First-principles data

Na2Mn2CrO6 [C2]
functional: r2SCAN+U
depth of the other spin channel's band edge below the valence band maximum: 0.44 eV
absolute difference between majority- and minority-spin CBM energies: 0.17 eV

Na3Bi2CrSe6 [C2/m]
functional: r2SCAN+rVV10
depth of the other spin channel's band edge below the valence band maximum: 0.02 eV
absolute difference between majority- and minority-spin CBM energies: 0.68 eV